Relaxed structures from a DFT study of In on B's site at the B core of the 30° Shockley partial in BAs (F-43m)

They can include metastable forms and reference structures, such as a clean host or a free molecule. Learned potentials proposed many of the starting structures, and made any amorphous part.

The defect in the dipole's cell (As288B287In), relaxed in r2SCAN:
576
Lattice="18.0959 -16.6167 0.8433 17.1672 16.6167 -0.6945 0 0 13.5337" pbc="T T T"
As 10.554 7.947 -0.264
B 12.534 8.624 -0.162
B 24.254 8.643 -0.211
B 14.576 3.105 -0.056
As 14.527 5.175 -0.112
As 20.394 5.178 -0.09
B 16.482 5.864 -0.09
B 22.332 5.877 -0.135
As 16.465 7.935 -0.104
As 22.315 7.939 -0.146
B 18.42 8.624 -0.1
As 12.555 10.702 -0.139
As 18.428 10.695 -0.077
B 14.531 11.391 -0.082
B 20.379 11.383 -0.097
As 18.503 2.413 -0.017
B 20.437 3.109 -0.042
As 14.591 13.466 -0.012
As 20.408 13.454 -0.042
B 16.565 14.166 0.011
As 16.655 -0.353 0.089
B 12.797 0.333 0.077
B 18.584 0.341 0.07
B 22.632 -2.419 0.235
As 10.905 -0.385 0.151
B 10.938 -2.47 0.256
As 24.7 -5.866 0.385
B 9.05 -5.3 0.401
As 9.053 -3.281 0.396
As 26.672 -3.041 0.434
As 7.088 -5.932 0.497
B 26.677 -5.145 0.481
B 5.18 -2.471 0.606
As 5.235 -0.37 0.739
B 28.705 -2.385 0.767
B 3.355 0.354 0.824
As 34.814 -0.357 0.98
B 32.915 0.355 1.034
As 3.552 2.436 1.005
As 28.861 -0.299 1.131
B 5.556 3.113 1.082
As 5.596 5.19 1.157
B 29.117 3.185 1.292
As 29.139 5.236 1.321
B 7.582 5.854 1.322
B 9.567 8.656 1.394
As 9.649 2.366 1.499
As 27.175 2.539 1.495
As 11.565 5.169 1.497
B 25.232 5.952 1.466
As 13.52 7.936 1.543
As 25.228 7.987 1.463
B 11.608 3.091 1.565
B 23.343 3.134 1.596
As 17.467 5.174 1.611
As 23.311 5.204 1.55
B 13.531 5.861 1.561
B 19.413 5.865 1.601
As 19.395 7.932 1.588
B 15.486 8.625 1.585
B 21.34 8.623 1.558
As 15.501 10.699 1.609
As 21.342 10.685 1.575
B 17.464 11.39 1.626
As 8.098 -0.562 1.745
As 15.571 2.411 1.663
As 21.418 2.422 1.656
B 17.514 3.104 1.661
As 17.512 13.464 1.688
B 19.468 14.162 1.678
B 17.762 -13.47 1.843
As 13.742 -0.361 1.804
As 19.567 -0.351 1.777
As 25.378 -0.298 1.778
B 9.906 0.315 1.809
B 15.67 0.341 1.771
B 21.484 0.348 1.756
As 15.809 -14.17 1.853
As 17.803 -11.4 1.906
B 19.763 -10.711 1.924
B 15.863 -7.945 1.945
As 15.845 -5.878 1.935
B 17.789 -5.187 1.925
As 17.741 -3.117 1.877
B 13.834 -2.431 1.887
B 19.681 -2.423 1.877
B 13.915 -10.697 1.956
As 13.918 -8.635 1.976
As 19.777 -8.638 1.95
B 21.741 -7.952 1.994
As 21.731 -5.874 1.977
B 11.943 -5.207 1.991
B 23.693 -5.178 2.041
As 11.911 -3.141 1.95
As 23.655 -3.098 1.973
B 25.61 -2.364 2.032
As 25.694 -8.664 2.142
B 10.019 -7.972 2.081
As 10.013 -5.925 2.087
B 8.071 -2.568 2.078
As 27.677 -5.862 2.213
B 6.117 -5.249 2.213
As 6.131 -3.198 2.249
B 27.158 0.577 2.16
B 29.667 -5.199 2.376
As 29.71 -3.117 2.446
B 6.355 0.319 2.409
B 31.72 -2.443 2.522
As 2.408 -0.361 2.502
B 0.499 0.35 2.55
As 31.922 -0.355 2.686
B 30.037 0.345 2.751
As 6.559 2.387 2.767
As 30.086 2.451 2.919
B 28.166 5.925 3.035
B 8.58 3.029 3.094
B 26.204 3.296 3.144
As 8.58 5.138 3.059
As 26.2 5.303 3.136
As 10.555 7.948 3.12
B 10.556 5.852 3.153
B 22.332 5.881 3.25
As 22.315 7.943 3.239
B 12.531 8.632 3.217
B 24.256 8.648 3.177
As 12.548 10.717 3.237
As 12.618 2.402 3.307
As 24.319 2.461 3.286
B 14.571 3.101 3.331
B 20.437 3.112 3.341
As 14.524 5.172 3.272
As 20.394 5.18 3.294
B 16.48 5.863 3.294
As 16.466 7.934 3.28
B 18.421 8.624 3.284
As 18.432 10.695 3.306
B 14.526 11.395 3.3
B 20.386 11.386 3.286
As 20.425 13.458 3.338
B 24.35 0.367 3.41
As 18.503 2.414 3.366
As 14.575 13.471 3.368
B 16.551 14.166 3.392
As 18.715 -14.175 3.522
B 20.687 -13.475 3.548
As 16.662 -0.352 3.471
As 22.46 -0.338 3.468
B 12.738 0.333 3.482
B 18.586 0.342 3.453
B 14.855 -13.464 3.569
As 14.882 -11.396 3.626
As 20.737 -11.402 3.616
B 16.832 -10.706 3.607
As 16.84 -8.636 3.632
B 18.794 -7.947 3.637
As 18.778 -5.876 3.626
B 14.864 -5.19 3.626
B 20.732 -5.187 3.648
As 14.82 -3.122 3.581
As 20.684 -3.115 3.592
B 10.925 -2.456 3.644
B 16.752 -2.424 3.555
B 22.63 -2.408 3.617
As 10.808 -0.392 3.557
B 22.712 -10.722 3.68
As 11.001 -8.648 3.744
As 22.732 -8.639 3.702
B 12.942 -7.949 3.679
As 12.927 -5.888 3.671
B 24.706 -7.952 3.799
As 24.71 -5.856 3.766
B 9.025 -5.233 3.792
As 9.014 -3.167 3.79
As 26.7 -3.033 3.803
As 7.083 -5.919 3.886
B 26.688 -5.139 3.855
B 5.212 -2.475 3.988
B 27.231 0.571 3.993
B 28.741 -2.394 4.13
As 5.356 -0.389 4.098
B 3.434 0.344 4.179
As 34.774 -0.356 4.368
As 29 -0.319 4.39
B 32.856 0.35 4.412
As 3.568 2.431 4.38
B 5.564 3.108 4.454
As 5.602 5.189 4.535
B 29.138 3.193 4.639
As 27.212 2.524 4.716
As 29.145 5.239 4.693
B 7.585 5.854 4.702
B 9.567 8.66 4.777
As 9.623 2.356 4.89
As 11.559 5.164 4.882
As 23.311 5.202 4.934
B 13.527 5.859 4.943
B 25.238 5.935 4.85
As 13.518 7.936 4.922
As 25.231 7.977 4.851
B 21.338 8.622 4.943
As 25.517 -0.278 5.021
As 15.573 2.412 5.045
As 21.418 2.424 5.04
B 11.595 3.083 4.951
B 17.515 3.105 5.045
B 23.341 3.136 4.976
As 17.467 5.175 4.996
B 19.412 5.866 4.985
As 19.393 7.932 4.973
B 15.485 8.624 4.966
As 15.501 10.699 4.988
As 21.338 10.683 4.963
B 17.465 11.39 5.006
B 15.677 0.341 5.143
B 21.483 0.349 5.134
As 17.513 13.464 5.063
B 19.472 14.162 5.053
As 15.797 -14.174 5.237
B 17.755 -13.472 5.229
As 13.757 -0.36 5.17
As 19.566 -0.35 5.162
B 9.798 0.302 5.248
As 17.799 -11.4 5.289
B 13.918 -10.694 5.334
B 19.761 -10.709 5.308
As 19.778 -8.635 5.333
B 15.864 -7.944 5.329
As 15.846 -5.877 5.319
B 17.79 -5.186 5.308
As 11.914 -3.143 5.326
As 17.741 -3.116 5.26
As 23.674 -3.08 5.347
B 13.837 -2.432 5.265
B 19.681 -2.422 5.259
As 13.919 -8.634 5.358
B 10.02 -7.977 5.45
B 21.744 -7.946 5.377
As 10.015 -5.93 5.449
As 21.737 -5.867 5.359
B 11.944 -5.21 5.368
B 23.704 -5.166 5.42
B 25.643 -2.345 5.39
As 25.696 -8.662 5.524
B 8.044 -2.56 5.548
As 27.677 -5.855 5.596
B 6.11 -5.25 5.604
As 6.117 -3.204 5.651
B 29.664 -5.195 5.761
As 29.705 -3.112 5.835
B 31.706 -2.438 5.91
As 8.039 -0.557 5.913
As 2.435 -0.36 5.854
B 6.24 0.337 5.851
B 0.524 0.351 5.901
As 31.851 -0.346 6.081
B 29.916 0.372 6.144
As 6.533 2.399 6.162
As 30.048 2.459 6.301
As 8.575 5.141 6.444
B 28.17 5.914 6.412
B 8.569 3.035 6.482
B 26.251 3.16 6.487
As 26.228 5.227 6.495
B 10.553 5.853 6.537
As 10.554 7.95 6.502
B 22.332 5.877 6.633
As 22.315 7.939 6.622
B 12.532 8.628 6.596
B 24.252 8.648 6.554
As 12.552 10.707 6.614
B 24.45 0.38 6.715
As 12.627 2.403 6.686
As 24.337 2.447 6.65
B 14.575 3.105 6.712
B 20.438 3.111 6.725
As 14.526 5.176 6.655
As 20.393 5.179 6.677
B 16.481 5.865 6.678
As 16.464 7.937 6.664
B 18.419 8.625 6.669
As 18.427 10.696 6.691
B 14.529 11.393 6.679
B 20.378 11.384 6.672
As 14.585 13.469 6.743
As 20.407 13.455 6.725
As 22.516 -0.337 6.808
B 12.796 0.334 6.846
B 18.578 0.341 6.835
As 18.503 2.413 6.75
B 16.561 14.167 6.768
As 18.722 -14.175 6.899
B 20.693 -13.477 6.925
B 16.749 -2.424 6.938
As 10.905 -0.385 6.92
As 16.652 -0.353 6.856
B 14.836 -13.47 6.952
As 14.875 -11.398 7.008
As 20.74 -11.404 6.995
B 16.828 -10.708 6.99
As 16.84 -8.637 7.015
B 18.794 -7.947 7.02
As 18.781 -5.875 7.007
B 14.86 -5.19 7.01
B 20.736 -5.184 7.029
As 14.816 -3.121 6.965
As 20.689 -3.11 6.97
B 10.938 -2.469 7.023
B 22.64 -2.407 6.989
B 22.715 -10.725 7.06
As 10.996 -8.647 7.126
As 22.734 -8.64 7.083
B 12.939 -7.952 7.062
As 12.922 -5.889 7.054
As 24.709 -5.854 7.148
B 24.707 -7.952 7.181
B 9.05 -5.299 7.168
B 26.684 -5.134 7.239
As 9.053 -3.28 7.164
As 26.691 -3.024 7.189
As 7.087 -5.929 7.265
B 5.179 -2.47 7.375
B 28.72 -2.392 7.526
As 5.234 -0.369 7.507
B 3.353 0.354 7.591
As 34.812 -0.355 7.719
B 32.911 0.356 7.749
As 28.917 -0.313 7.826
As 3.551 2.437 7.772
B 5.555 3.113 7.848
As 5.596 5.191 7.923
B 29.122 3.182 8.043
As 29.14 5.233 8.082
B 7.581 5.855 8.087
As 27.181 2.544 8.191
B 25.243 5.933 8.201
As 25.233 7.974 8.214
B 9.565 8.661 8.16
As 9.649 2.366 8.267
B 11.607 3.092 8.332
As 11.564 5.171 8.264
As 23.319 5.195 8.311
B 13.529 5.864 8.327
As 13.518 7.941 8.308
B 21.341 8.622 8.326
As 21.341 10.684 8.343
As 25.375 -0.308 8.446
As 15.572 2.412 8.43
As 21.43 2.42 8.417
B 17.515 3.104 8.429
B 23.36 3.124 8.356
As 17.468 5.174 8.379
B 19.414 5.865 8.369
As 19.395 7.932 8.356
B 15.483 8.629 8.351
As 15.497 10.704 8.375
B 17.46 11.393 8.392
B 19.463 14.163 8.444
As 8.097 -0.562 8.515
As 19.582 -0.351 8.528
B 15.671 0.341 8.539
B 21.508 0.348 8.493
B 27.19 0.546 8.474
As 17.505 13.467 8.452
As 15.803 -14.171 8.612
B 17.758 -13.47 8.607
As 17.744 -3.116 8.64
B 19.686 -2.423 8.638
As 13.744 -0.361 8.572
B 9.905 0.315 8.578
As 17.801 -11.4 8.67
B 13.915 -10.698 8.719
B 19.763 -10.711 8.689
As 13.918 -8.635 8.74
As 19.778 -8.637 8.715
B 15.863 -7.945 8.711
As 15.846 -5.878 8.7
As 21.733 -5.873 8.741
B 17.791 -5.186 8.689
As 11.912 -3.142 8.717
As 23.656 -3.095 8.73
B 13.835 -2.432 8.654
B 10.021 -7.976 8.843
B 21.742 -7.951 8.759
B 11.943 -5.209 8.757
B 23.696 -5.175 8.804
B 8.07 -2.568 8.846
B 25.609 -2.362 8.779
As 25.694 -8.662 8.908
As 10.014 -5.928 8.851
As 27.676 -5.855 8.978
B 6.117 -5.25 8.981
As 6.131 -3.198 9.017
B 29.672 -5.214 9.134
As 29.726 -3.144 9.2
B 6.352 0.319 9.177
B 31.727 -2.441 9.283
As 2.397 -0.359 9.266
B 0.483 0.351 9.31
As 31.97 -0.35 9.412
B 30.096 0.345 9.465
As 6.558 2.387 9.534
As 30.073 2.451 9.689
As 8.579 5.139 9.825
B 28.171 5.924 9.798
B 8.579 3.03 9.861
B 26.214 3.298 9.895
As 26.2 5.304 9.88
B 10.554 5.853 9.92
As 10.553 7.951 9.887
B 24.262 8.634 9.938
As 14.524 5.174 10.039
B 22.34 5.874 10.014
As 16.465 7.936 10.047
As 22.319 7.937 10.004
B 12.53 8.632 9.985
As 12.547 10.715 10.008
As 12.618 2.402 10.073
As 18.51 2.413 10.132
As 24.332 2.45 10.057
B 14.571 3.102 10.097
B 20.446 3.107 10.106
As 20.4 5.176 10.059
B 16.48 5.864 10.061
B 18.42 8.625 10.051
As 18.43 10.697 10.072
B 14.523 11.399 10.07
B 20.384 11.386 10.053
As 14.573 13.477 10.14
As 20.421 13.459 10.105
As 16.673 -0.352 10.236
As 22.461 -0.343 10.214
B 12.739 0.333 10.249
B 18.603 0.342 10.214
B 24.358 0.345 10.158
B 16.548 14.169 10.162
As 18.709 -14.175 10.287
B 14.847 -13.464 10.336
B 20.683 -13.476 10.314
As 14.823 -3.121 10.347
B 16.757 -2.423 10.32
As 10.809 -0.392 10.324
As 14.882 -11.393 10.392
As 20.734 -11.404 10.382
B 16.832 -10.707 10.372
B 22.71 -10.725 10.445
As 16.84 -8.635 10.398
B 12.944 -7.947 10.445
B 18.793 -7.949 10.403
As 12.929 -5.887 10.436
As 18.777 -5.877 10.391
B 14.867 -5.189 10.392
B 20.73 -5.192 10.413
As 20.682 -3.118 10.355
B 10.925 -2.458 10.41
B 22.629 -2.42 10.379
As 11.003 -8.648 10.508
As 22.729 -8.643 10.468
As 24.704 -5.86 10.533
B 24.704 -7.955 10.564
As 7.086 -5.928 10.649
B 9.026 -5.236 10.557
B 26.683 -5.134 10.624
As 9.015 -3.17 10.556
As 26.69 -3.02 10.579
In 27.239 0.451 10.72
B 5.209 -2.475 10.754
B 28.8 -2.467 10.911
As 5.349 -0.389 10.865
B 3.424 0.344 10.946
As 34.769 -0.354 11.141
As 3.564 2.43 11.147
As 29.406 -0.511 11.185
B 32.85 0.352 11.189
B 5.561 3.106 11.221
As 5.599 5.187 11.302
B 29.158 3.245 11.43
As 29.171 5.275 11.464
B 7.583 5.853 11.469
B 9.564 8.659 11.544
As 27.202 2.756 11.592
As 11.558 5.165 11.648
B 25.244 5.922 11.621
As 25.235 7.968 11.618
As 9.623 2.356 11.656
B 11.595 3.083 11.717
B 23.35 3.128 11.748
As 23.316 5.196 11.702
B 13.527 5.86 11.71
B 19.415 5.864 11.75
As 13.518 7.937 11.692
As 19.395 7.931 11.738
B 15.484 8.625 11.734
B 21.34 8.62 11.707
As 21.339 10.681 11.728
As 15.576 2.412 11.81
As 21.425 2.42 11.808
B 17.518 3.104 11.81
As 17.469 5.174 11.761
As 15.5 10.7 11.757
B 17.464 11.391 11.774
As 17.512 13.465 11.833
B 19.47 14.162 11.821
As 13.761 -0.36 11.935
As 19.579 -0.35 11.93
B 15.683 0.341 11.908
B 21.504 0.348 11.907
As 15.791 -14.173 12.006
B 17.75 -13.474 11.996
As 17.745 -3.114 12.027
B 13.839 -2.432 12.031
B 19.686 -2.422 12.026
As 25.275 -0.415 11.952
B 9.798 0.302 12.014
As 17.796 -11.403 12.056
B 13.936 -10.669 12.103
B 19.756 -10.715 12.075
As 13.929 -8.618 12.125
As 19.771 -8.644 12.1
B 21.732 -7.962 12.144
B 15.871 -7.934 12.096
As 15.85 -5.871 12.086
As 21.719 -5.891 12.126
B 11.946 -5.21 12.135
B 17.793 -5.183 12.075
As 11.915 -3.144 12.093
As 23.633 -3.144 12.122
B 10.022 -7.98 12.216
As 10.016 -5.932 12.215
B 23.674 -5.208 12.19
B 25.574 -2.437 12.189
As 25.693 -8.664 12.291
B 8.044 -2.562 12.313
As 27.672 -5.857 12.367
B 6.112 -5.256 12.368
As 6.117 -3.208 12.416
B 29.665 -5.219 12.548
As 29.716 -3.148 12.635
As 2.428 -0.36 12.626
B 6.239 0.337 12.616
B 31.712 -2.441 12.698
As 8.038 -0.558 12.677
B 0.514 0.351 12.679
As 31.885 -0.344 12.912
As 6.532 2.399 12.928
B 29.954 0.377 12.992
As 30.05 2.468 13.082
B 8.569 3.034 13.248
As 8.574 5.14 13.211
B 28.171 5.923 13.189
B 26.225 3.206 13.343
As 26.214 5.259 13.312
B 10.553 5.851 13.304
As 24.328 2.447 13.439
As 12.628 2.403 13.452
As 22.485 -0.341 13.631
B 24.399 0.377 13.597
As 18.719 -14.175 13.667
B 14.839 -13.467 13.727
B 20.691 -13.479 13.692
As 14.817 -3.12 13.732
As 20.683 -3.116 13.744
B 16.751 -2.424 13.705
As 14.878 -11.394 13.778
As 20.737 -11.406 13.763
B 16.83 -10.707 13.76
B 22.712 -10.729 13.828
As 16.84 -8.636 13.783
B 12.941 -7.947 13.831
B 18.793 -7.949 13.788
As 12.923 -5.886 13.822
As 18.778 -5.877 13.776
B 14.862 -5.188 13.777
B 20.731 -5.19 13.799
As 10.997 -8.641 13.897
As 22.729 -8.646 13.851
B 24.703 -7.96 13.95
